## PbCdZn2Se4 (space group I-4)
MACE-MPA-0+D3(BJ) (machine-learned potential) results
average volume per atom: 28 A^3/atom

## HfZrSnS6 (space group R3)
HSE06+D3 results
a: 6.320 Å
lattice constant c: 18.23 Å
volumetric mass density: 4.588 g cm⁻³
mean distance to the closest neighbouring atom: 2.546 Å
mean spacing of neighbouring layers: 6.076 Å